| Compound | System | Functional | Remark | Result |
|---|---|---|---|---|
| amorphous Al2O3 surface bearing 7.2 OH groups per nm² | reaction SiMe2(C2H4CF3)(NMe2) → SiMe2(C2H4CF3)* + NMe2* (SiMe2(C2H4CF3)(NMe2) = (dimethylamino)dimethyl(3,3,3-trifluoropropyl)silane), 1.11 nm² cell | HSE06-D3(BJ)//r2SCAN+rVV10 | r2SCAN+rVV10 missed its lab check on barriers; crowded by its periodic images; one patch of a glass that a learned potential made; other bonds change too; the slab has a lower form | reaction barrier from the adsorbed state 1.46 eV; energy of the transition state with respect to the separated reactants 0.12 eV |
| α-cristobalite SiO2(101) with 4.9 single silanols per nm² | reaction O-WF5* + H2O → O-WF4(OH)* + HF (co-reactant's ligand exchange; following O-H* + WF6 → O-WF5* + HF; the grafted W is bonded to one O of the surface), 1.63 nm² cell | r2SCAN+rVV10 | this method missed its lab check on barriers | energy barrier measured from the adsorbed state 0.75 eV; ETS − E(separated reactants) 0.01 eV; reverse barrier from the adsorbed products 0.00 eV; overall energy barrier including desorption (largest rise from any state to a later one) 0.85 eV |
| Si(100)-2×1 with the dangling bond of every dimer atom saturated by one F | etch step (*Si)2(*SiF)SiF + CF2(g) → (*Si)2SiF-CF2-*SiF (CF2 inserting into the Si-Si dimer bond), 1.18 nm² cell | r2SCAN+rVV10 | this method missed its lab check on barriers; a barrierless path may exist | activation energy Ea with respect to the adsorbed reactant state 0.21 eV; energy of the transition state with respect to the infinitely separated reactants -0.16 eV; backward barrier 2.53 eV; overall forward barrier (maximum energy rise between any two states in reaction order) 0.21 eV |
| Si0.5Ge0.5(100) (2×1) reconstruction with one F on each atom of the dimers | etch step F2(g) → F (on its neighbour Si and a further Si) + F (on its neighbour Si), with the surface's Si-Si parted (the first reaction of F2 near the Ge-Si dimer bond of (*Si)2(*SiF)GeF), at a site where one Ge atom starts bonded to F at 1.74, Si at 2.40, Si at 2.41, Si at 2.46 Å, 1.22 nm² cell | rev-vdW-DF2//r2SCAN+rVV10 | r2SCAN+rVV10 missed its lab check on barriers; another bond may react more easily; one random arrangement of the alloy; the saddle may be that of another motion | energy barrier from the adsorbed state 0.02 eV; ETS − E_separated reactants -0.09 eV; barrier height for the reverse reaction 5.91 eV; largest cumulative energy rise between any state and a later one on the reaction pathway 0.02 eV |
| a-Si3N4 slab terminated by NH2 (4.3 nm⁻²) and NH (4.3 nm⁻²) | reaction N-H* + AlMe2(OiPr) → N-AlMe(OiPr)* + CH4 (AlMe2(OiPr) = isopropoxodimethylaluminium), 1.16 nm² cell | rev-vdW-DF2//r2SCAN+rVV10 | r2SCAN+rVV10 missed its lab check on barriers; its edge-sharing tetrahedra may be unusually reactive; one patch of a glass that a learned potential made; the slab has a lower form | reaction barrier from the adsorbed state 1.21 eV; energy of the transition state with respect to the separated reactants -0.55 eV |